First-principles data

crystal, space group, system, functional, remark, highest Γ-point phonon frequency [cm^-1]
GeBiTe₂Se, C2, -1% isotropic strain within the (001) plane, rVV10, without LO-TO splitting, 272
Hg₄MgSTe₄, Imm2, -3% axial strain along [001] at fixed cross-section, N12, without LO-TO splitting, 315
LaPd4Zn, Cmmm, -3% biaxial strain in the (100) plane, HISS, without LO-TO splitting, 261
GaAlBiSb (gallium aluminum bismuth antimonide), Cc, sheared by +1.5% between the [001] and [010] axes, PET-OMat-S (machine-learned potential), without LO-TO splitting, 295
KLiNb₂O₆ (potassium lithium niobium oxide), R3m, -, MACE-MPA-0 (machine-learned potential), without LO-TO splitting, 866
ordered ZrAl₀.₅In₀.₅, I4/mmm, -, PBEsol, without LO-TO splitting, 260
ordered GaP₀.₇₅As₀.₂₅, Amm2, -, r2SCAN, without LO-TO splitting, 363
niobium digermanide, I4/mmm, -, LDA, without LO-TO splitting, 222
SnGe₂SiSe₈, P4̄, -, MACE-MPA-0 (machine-learned potential), without LO-TO splitting, 377
W-Mo-Ir-Al compound WMoIrAl, Pmmm, -, PBEsol, without LO-TO splitting, 347
Na2SrSnBr6, R3, -, r2SCAN, without LO-TO splitting, 160
PtAl4Sn, P4/mmm, -, PBEsol, without LO-TO splitting, 338